Simulation summary

1. hydrogen-terminated Si(001)-2×1 surface, reaction Si2H6(g) + H* → Si2H5* + H2(g) (exchange with a surface group; the molecule's Si atom gives one of its own H atoms to the leaving group, and takes the surface's) at a surface Si atom, 2.36 nm² simulation cell: transition-state theory on ωB97M-V//r²SCAN+rVV10 (remark: not checked against measurements) log10 of the rate of crossing the barrier in s⁻¹ (from the gas at 1 Torr, per free site, 400 °C) -10.3, log10 of the rate of crossing the barrier in s⁻¹ (from the gas at 1 Torr, per free site, 600 °C) -7.1, log10 of the rate of crossing the barrier in s⁻¹ (from the gas at 1 Torr, per free site, 800 °C) -5.0, log10 of the rate of crossing the barrier in s⁻¹ (from the gas at 1 Torr, per free site, 1000 °C) -3.5, log10 of the rate constant of crossing the barrier in s⁻¹ (from the adsorbed state, 400 °C) -3.0, log10 of the rate constant of crossing the barrier in s⁻¹ (from the adsorbed state, 600 °C) 0.9